Mo at the Σ27 (115)[1-10] symmetric tilt grain boundary in fcc Cu, substituting for Cu, 1.0 solute atoms per nm²; LDA + Landauer transport (remark: the same calculation in r2SCAN missed its lab check on pure metals' clean boundaries; may depend on the cell's size; what a magnetic solute adds depends strongly on the functional; the functionals differ on the solute's moment; may not be converged; the boundary changed form in its last relaxation; its magnetic state is unsure); specific resistance of one spin channel alone (spin up) 0.839 fΩ m²; specific resistance of one spin channel alone (spin down) 0.839 fΩ m²
(44-81) twin grain boundary in WC-structured TaN; PBEsol + Landauer transport (remark: the same calculation in r2SCAN missed its lab check on pure metals' clean boundaries; a lower structure may exist; sensitive to the cell, as the crystal has few channels); specific resistance of one spin channel alone (spin up) 127 fΩ m²; specific resistance of one spin channel alone (spin down) 122 fΩ m²